r2SCAN+D3(BJ) run on monoclinic TaNbMoS₆ (tantalum niobium molybdenum sulfide) (space group Cm) (remark: doubtful) finished: DOS near EF (about ±0.2 eV) = 0.258 states/eV per atom